First-principles data

## CsMgF₃ in Pm-3m, #221
LAK results
calculated direct gap Eg,dir: 7.976 eV

## Al2InN3 in P-3m1, -2% biaxial strain in the (0001) plane
PBE results
remark: doubtful
direction-averaged hole mass mh (harmonic mean): 0.683 m_0